Calculated properties

Calculations on BrH₆N₂Rb (C2/c) with r²SCAN with spin–orbit coupling yield a valence spin splitting of 0.00 meV, a valence spin splitting coefficient α of 0.00 eV Å, a conduction spin splitting of 0.00 meV and a conduction spin splitting coefficient α of 0.00 eV Å.
With r2SCAN, we obtain for N₂TiW (P4/mmm) a states at Fermi level with spin-orbit coupling of 0.49 per eV per atom and a cohesive energy with spin-orbit coupling of 6.34 eV/atom.